Calculated properties

* rhombohedral Li5HF4 (space group #166): r2SCAN meta-GGA hole mass (harmonic mean over directions) 1.575 m_e
* tetragonal Nb4W5Mo (space group #123): r2SCAN meta-GGA computed band gap 0.00 eV
* monoclinic V5Ag7 (space group #12): PET-OMat-S (machine-learned potential) (remark: without LO-TO splitting) highest zone-center phonon 239 cm⁻¹
* rhombohedral Pt3Zn4 (space group #166): r2SCAN meta-GGA bulk modulus 156 GPa
* NaCl-type ThS: DFT-LDA bulk modulus 137 GPa; vs measured: bulk modulus = 145 GPa (powder, isothermal, static compression)
* rhombohedral PtZnPb2O6 (space group #146), R3 ordering, 40% unlike pairs: DFT (PBEsol) volume 13.6 Å³ per atom
* tetragonal Y6Al3O2 (space group #139): DFT-LDA (remark: doubtful: it includes the strain energy of another functional's geometry) formation energy -1.36 eV per atom
* monoclinic SO3 (space group #14): r²SCAN+D3(BJ) shortest distance from O to its first shell of neighbours 1.401 Å, longest distance from O to its first shell of neighbours 1.629 Å